First-principles data

beta-lutetium disilicate, -3% equibiaxial strain in (100) by r²SCAN -> energy relative to the unstrained cell 15.76 meV/atom, mean in-plane stress, positive in tension -6.754 GPa
rhombohedral K1 S2 Y1 (R$\bar{3}$m, rhombohedral), -1% equibiaxial strain in (11$\bar{2}$0) by WC -> energy relative to the unstrained cell 1.598 meV/atom, mean in-plane stress, positive in tension -1.043 GPa
orthorhombic O6 Pb1 Sn1 Ti2 (Amm2, orthorhombic), (001) biaxial strain, ε$_∥$ = +3.6%, ε$_⊥$ = 0 by GGA-PBEsol -> energy relative to the unstrained cell 29.21 meV/atom, mean in-plane stress, positive in tension 9.064 GPa
trigonal BeS (beryllium monosulfide) (P$\bar{3}$m1, trigonal), -3% equibiaxial strain in (0001) by SevenNet-0+D3(BJ) (machine-learned potential) -> energy relative to the unstrained cell 18.73 meV/atom, mean in-plane stress, positive in tension -6.464 GPa
Ag4S3O3 (P1), +2% biaxial strain in the (100) plane, other dimensions held by r²SCAN -> energy relative to the unstrained cell 6.205 meV/atom, mean in-plane stress, positive in tension 2.842 GPa
tetragonal As2 Bi1 Cs1 Zn4 (P4/mmm, tetragonal), -1% [001] uniaxial strain by HISS -> energy relative to the unstrained cell 0.359 meV/atom, uniaxial stress, positive in tension -0.447 GPa
tetragonal Cd1 Mg1 Pb1 Se4 Zn1 (I$\bar{4}$, tetragonal), +2% [110] uniaxial strain by r²SCAN -> energy relative to the unstrained cell 0.363 meV/atom, uniaxial stress, positive in tension 0.197 GPa
monoclinic hafnium(IV) oxide (P2$_1$/c, monoclinic), +3% [001] uniaxial strain by OFR2 -> energy relative to the unstrained cell 6.538 meV/atom, uniaxial stress, positive in tension 6.941 GPa
rhombohedral Ge1 Si1 (R$\bar{3}$m, rhombohedral), +1.5% equibiaxial strain in (0001) by GFN1-xTB (tight binding) -> energy relative to the unstrained cell 4.959 meV/atom, mean in-plane stress, positive in tension 2.225 GPa
monoclinic Al1 N3 Sc2 (C2/m, monoclinic), applied [010]–[100] shear of +2.25% by r²SCAN -> energy relative to the unstrained cell 2.311 meV/atom, shear stress 3.162 GPa
rhombohedral Br6 K1 Na1 Pb2 (R3, rhombohedral), +0.8% [1$\bar{1}$00] uniaxial strain by PET-OMat-S+D3(BJ) (machine-learned potential) -> energy relative to the unstrained cell 0.092 meV/atom, uniaxial stress, positive in tension 0.102 GPa
Ge (P43212), +3% biaxial strain in the (001) plane by DFT-LDA -> energy relative to the unstrained cell 17.04 meV/atom, mean in-plane stress, positive in tension 4.391 GPa
trigonal Cd2 Mg2 S1 Se3 (P3m1, trigonal), +1% equibiaxial strain in (11$\bar{2}$0) by WC -> energy relative to the unstrained cell 1.003 meV/atom, mean in-plane stress, positive in tension 0.704 GPa
orthorhombic Mo4 Ta1 W1 (Cmmm, orthorhombic), -2% equibiaxial strain in (010) by PET-OMat-S (machine-learned potential) -> energy relative to the unstrained cell 19.52 meV/atom, mean in-plane stress, positive in tension -9.936 GPa
Sn5Ge4Si (Imm2), +0.75% shear strain between [001] and [100] by GFN1-xTB (tight binding) -> energy relative to the unstrained cell 0.109 meV/atom, shear stress 0.172 GPa
rhombohedral As1 B2 Sb1 (R3m, rhombohedral), +3% [1$\bar{1}$00] uniaxial strain by GGA-PBEsol -> energy relative to the unstrained cell 10.18 meV/atom, uniaxial stress, positive in tension 6.824 GPa